DFT results

| formula | space group | system | method | remark | result |
|---|---|---|---|---|---|
| intermetallic Zr₃NbCo₈ | R3m | - | HSE06 hybrid DFT | - | electronic density of states near the Fermi level (within about 0.4 eV) 0.833 states/eV per atom |
| Al4Hf2ZrC6 | R-3m | Sn substituting for Al (site 1 of 2), 1 in 16 | r2SCAN meta-GGA | - | electronic density of states near the Fermi level (within about 0.4 eV) 0.113 states/eV per atom |
| intermetallic Fr₃RbAg₄ | Pmmm | - | DFT (PBEsol) | - | electronic density of states near the Fermi level (within about 0.4 eV) 0.097 states/eV per atom |
| ScBiRu2O6 | R3 | - | BLYP | doubtful: the average over energy may be far from the value at the Fermi level itself, and can even change the other way | electronic density of states near the Fermi level (within about 0.4 eV) 0.673 states/eV per atom |
| SrAgSi | I-4m2 | - | HSE06 hybrid DFT | - | electronic density of states near the Fermi level (within about 0.4 eV) 0.468 states/eV per atom |
| BPPt₆Sr₂ | R3̄m | neutral vacancy on the Sr sublattice (V_Sr), supercell of 30 atoms | r2SCAN meta-GGA | - | electronic density of states near the Fermi level (within about 0.4 eV) 0.321 states/eV per atom |
| intermetallic CaGa₃Al | I4mm | neutral vacancy on the Al sublattice (V_Al), supercell of 25 atoms | MS1 | - | electronic density of states near the Fermi level (within about 0.4 eV) 0.318 states/eV per atom |
| nickel aluminum arsenide (Ni₅AlAs) | P4/mmm | - | HLE17 | - | electronic density of states near the Fermi level (within about 0.4 eV) 0.326 states/eV per atom |
| intermetallic Sc₄WRu₅ | P4/mmm | neutral antisite Sc on the W sublattice (Sc_W), supercell of 40 atoms | r²SCAN-L | - | electronic density of states near the Fermi level (within about 0.4 eV) 0.614 states/eV per atom |
| platinum germanide (Pt₂Ge) | P31m | Pb dopant on a Pt site (Pb_Pt) (11-fold site), 1 in every 18 substituted | HSE06 hybrid DFT | - | electronic density of states near the Fermi level (within about 0.4 eV) 0.166 states/eV per atom |
| Ca2Au3InAl4 | P-4m2 | neutral Au vacancy (4-fold site), 30-atom cell | DFT (PBEsol) | - | electronic density of states near the Fermi level (within about 0.4 eV) 0.439 states/eV per atom |
| intermetallic Ti₃Ir₂Sn₃ | P6̄2m | W dopant on a Ti site (W_Ti), 1 in every 9 substituted | SCAN | doubtful: the average over energy may be far from the value at the Fermi level itself, and can even change the other way | electronic density of states near the Fermi level (within about 0.4 eV) 0.650 states/eV per atom |
| intermetallic NbAu₂Zn₃ | P4/mmm | neutral vacancy on the Nb sublattice (V_Nb), supercell of 24 atoms | r²SCAN+SOC | - | electronic density of states near the Fermi level (within about 0.4 eV) 0.441 states/eV per atom |
| palladium germanide (Pd₄Ge) | Cmmm | neutral antisite Pd on the Ge sublattice (Pd_Ge), supercell of 30 atoms | r²SCAN+SOC | - | electronic density of states near the Fermi level (within about 0.4 eV) 0.606 states/eV per atom |
| GeN₃Ti₄ | P6₃/mmc | Sn dopant on a Ge site (Sn_Ge), doped with 25% tin | DFT (PBEsol) | - | electronic density of states near the Fermi level (within about 0.4 eV) 0.456 states/eV per atom |
| intermetallic LaCdGa₂Al₄ | P4/mmm | - | WC | - | electronic density of states near the Fermi level (within about 0.4 eV) 0.381 states/eV per atom |
| YZrMo4 | F-43m | neutral Y vacancy, 24-atom cell | r²SCAN+D3(BJ)-ATM | - | electronic density of states near the Fermi level (within about 0.4 eV) 1.007 states/eV per atom |
| CGaNb₂ MAX phase | - | - | DFT-LDA | - | electronic density of states near the Fermi level (within about 0.4 eV) 0.408 states/eV per atom |
| vanadium cobalt silicide (VCo₂Si₃) | R3m | Pt dopant on a Co site (Pt_Co) (next to 7 Si and 1 V), 1 in every 8 substituted | DFT (PBEsol) | - | electronic density of states near the Fermi level (within about 0.4 eV) 0.355 states/eV per atom |
| intermetallic Mg₃YRhNi₇ | Cm | - | HSE06 hybrid DFT | - | electronic density of states near the Fermi level (within about 0.4 eV) 0.637 states/eV per atom |
| CrB-type BNi | - | - | r2SCAN meta-GGA | - | electronic density of states near the Fermi level (within about 0.4 eV) 0.289 states/eV per atom |
| intermetallic HfIrCu₄ | F4̄3m | neutral H interstitial (Hᵢ), supercell of 24 atoms | SG4 | - | electronic density of states near the Fermi level (within about 0.4 eV) 0.551 states/eV per atom |
| intermetallic NbIr₂Cu | I4/mmm | Fe dopant on a Cu site (Fe_Cu), doped with 12.5% iron | HISS | - | electronic density of states near the Fermi level (within about 0.4 eV) 0.344 states/eV per atom; spin polarization around the Fermi energy -1.34 %; cell spin magnetic moment 3.784 μ_B; maximum local spin moment 3.494 μ_B |
| intermetallic Nb₃Mo₂ | I4/mmm | neutral vacancy on the Nb sublattice (V_Nb) (14-fold site), supercell of 25 atoms | r2SCAN meta-GGA | - | electronic density of states near the Fermi level (within about 0.4 eV) 0.851 states/eV per atom |
| La3Y2ScTe6 | P-1 | I substituting for Te (next to 3 La, 1 Sc and 2 Y), 1 in 18 | r2SCAN meta-GGA | - | electronic density of states near the Fermi level (within about 0.4 eV) 0.686 states/eV per atom |
| intermetallic V₂Rh₉Al | P4/mmm | In dopant on an Al site (In_Al), 1 in every 4 substituted | HSE06 hybrid DFT | - | electronic density of states near the Fermi level (within about 0.4 eV) 0.504 states/eV per atom |
| Te | Pm3̄m | I at a substitutional site (I_Te), 1 in every 64 substituted | DFT (PBEsol) | - | electronic density of states near the Fermi level (within about 0.4 eV) 0.577 states/eV per atom |
| strontium antimonide (SrSb₂) | P2₁/m | La dopant on a Sr site (La_Sr), 1 in every 8 substituted | HSE06 hybrid DFT | - | electronic density of states near the Fermi level (within about 0.4 eV) 0.248 states/eV per atom |
| As₂LuP₆Te₈Y₁₅ | Cm | - | r2SCAN meta-GGA | - | electronic density of states near the Fermi level (within about 0.4 eV) 0.346 states/eV per atom |
| intermetallic MoRh₂ | Pnma | Pt dopant on a Rh site (Pt_Rh) (site 1 of 2), 1 in every 16 substituted | r²SCAN+rVV10 | - | electronic density of states near the Fermi level (within about 0.4 eV) 0.662 states/eV per atom |
| Zr3TiW2Si4 | Amm2 | - | r²SCAN+rVV10 | - | electronic density of states near the Fermi level (within about 0.4 eV) 0.368 states/eV per atom |
| intermetallic TiTa₂Ru₆Al₃ | P3̄m1 | neutral vacancy on the Ru sublattice (V_Ru) (next to 4 Al, 1 Ta and 3 Ti), supercell of 36 atoms | DFT (PBEsol) | - | electronic density of states near the Fermi level (within about 0.4 eV) 0.435 states/eV per atom |